First-principles data

Na2AuBr (space group Fm-3m) by PET-MAD-S 1.6 (machine-learned potential) (remark: without LO-TO splitting) -> ω_max(Γ) 145 1/cm
NbNiSn (space group F-43m), at 1.5 GPa by DFT-HSE06 -> density of electronic states g(E) within roughly 0.2 eV on either side of the Fermi level 0.728 states/eV per atom, ⟨vF⟩ 3.580 10⁵ m/s
MgCa2SbAs (space group Cmc2_1, No. 36) by DFT-r2SCAN (remark: without LO-TO splitting) -> ω_max(Γ) 296 1/cm
InLiNa2Br2Cl4 (space group P1, No. 1) by r2SCAN+D3(BJ)-ATM -> static dielectric constant 6.3
TaZrHf2Si2 (space group Fmm2, No. 42) by TM -> density of electronic states g(E) within roughly 0.2 eV on either side of the Fermi level 0.413 states/eV per atom
Pb6SSe3Te2 (space group Pmm2) by MS2 (remark: doubtful) -> average electron effective mass 0.15 mₑ
Ga3InN4 (space group R3m, No. 160) by DFT-r2SCAN -> lowest optical phonon frequency at Γ (imaginary shown as negative) 76.15 1/cm
InCuGeTe3Se (space group P1, No. 1) by DFT-PBEsol -> lowest optical phonon frequency at Γ (imaginary shown as negative) 53.79 1/cm